Calculated properties

TiSTe, 2D slab / DFT (r2SCAN) (remark: doubtful) / DOS near E_F (about ±0.2 eV) 0.279 states/eV per atom
Ti2NbN3 (#164) / DFT-PBE / DOS near E_F (about ±0.2 eV) 0.454 states/eV per atom
CuSn (#194), on the lattice of AuSn / MS2 / DOS near E_F (about ±0.2 eV) 0.406 states/eV per atom / average electron speed at the Fermi level 10.32 10⁵ m/s
Ba2CuO2Te (P4/mmm), +0.5% uniaxial strain along [001] / DFT-PBE / DOS near E_F (about ±0.2 eV) 0.402 states/eV per atom / elastic strain energy 0.094 meV atom⁻¹ / axial stress under uniaxial loading (tensile positive) 0.340 GPa
TiMo7 (#10) / DFT-PBE / DOS near E_F (about ±0.2 eV) 0.554 states/eV per atom
CuH2 (#136) / PBE+D3 (remark: doubtful: it relaxed to a cell whose proportions differ from the given one's by over 8%) / DOS near E_F (about ±0.2 eV) 0.159 states/eV per atom
RuCoNiSi6 (P3m1), +1.5% biaxial strain in the (0001) plane, other dimensions held / DFT-PBEsol / DOS near E_F (about ±0.2 eV) 0.346 states/eV per atom
Ni2AgCu3 (#6) / DFT-PBEsol / DOS near E_F (about ±0.2 eV) 0.627 states/eV per atom
MnFeNi2 (#47), +2% biaxial strain in the (100) plane / RPBE / DOS near E_F (about ±0.2 eV) 0.777 states/eV per atom / spin polarisation near the Fermi level -50.18 % / highest spin magnetic moment among all atomic sites 3.316 μ_B
Nb4VN5 (#139) / DFT (r2SCAN) / DOS near E_F (about ±0.2 eV) 0.466 states/eV per atom / spin polarisation near the Fermi level 18.58 % / highest spin magnetic moment among all atomic sites 1.458 μ_B
1T-tantalum disulphide / PBE+D3(BJ) / DOS near E_F (about ±0.2 eV) 0.473 states/eV per atom / average electron speed at the Fermi level 5.499 10⁵ m/s
NiAs-type PtSn, -1.5% uniaxial strain along [0001] / LAK / DOS near E_F (about ±0.2 eV) 0.334 states/eV per atom / average electron speed at the Fermi level 10.95 10⁵ m/s